{"compound": "MoGaO4", "space_group": "I41md", "method": "DFT (PBEsol)", "K0 [GPa]": 219}
{"compound": "ZnCdHg4S2Se4", "space_group": "No. 8", "method": "Stillinger-Weber (force field)", "K0 [GPa]": 60}